Q: What does r2SCAN on r2SCAN+rVV10 geometries give for an I atom (in I2Sb; bonded to Sb; one of 2 alike) of the adsorbed product of the step O-H* + SbI3 → O-SbI2* + HI on silanol-terminated SiO2 (α-cristobalite, (101) face) with 4.9 single ≡Si–OH sites per nm² (coverage 0.61 per nm²) (remark: the product may have lower forms)?
A: The Bader charge of I (ground state) is -0.36 e and the range of the initial-state I 3d5/2 shifts over the like atoms (highest less lowest) is 0.10 eV.

Q: What does r2SCAN on r2SCAN+rVV10 geometries give for an I atom (bonded to Ti, and to 3 Ru of the surface; one of 2 alike) of intact adsorbed TiI4 on pristine ruthenium (0001) substrate (coverage 0.99 per nm²) (remark: partly dissociated, with a bond stretched by over 18%; at best metastable, as a reacted form is lower)?
A: The Bader charge of I (ground state) is -0.31 e, the Bader charge of I (with the core hole, counting its charge) is -0.01 e, the adsorbate's gain of Bader electrons with the core hole (which overstates the charge transfer) is 0.78 and the range of the initial-state I 3d5/2 shifts over the like atoms (highest less lowest) is 0.13 eV.